First-principles data

[r2SCAN+rVV10] single Mo adatom at an A step (with a square microfacet) of Al(111) (remark: the adatom is metastable, as it's lower once it enters or rearranges the surface): d(Al)_min at the bottom of the step = 2.47 Å, absolute Hirshfeld spin moment at the foot of the step = 0.61 μ_B